We ran PBEsol on HSE06 geometries on B on Si's site next to Sn on Si's site in alpha-quartz SiO2 [P3221] (charge 0, spin 1/2, about C1 symmetry) and found that its net spin magnetization summed over all B sites is -0.01 electrons, its net spin magnetization summed over all O sites is 1.01 electrons, its net spin magnetization summed over all Si sites is 0.00 electrons and its net spin magnetization summed over all Sn sites is 0.00 electrons.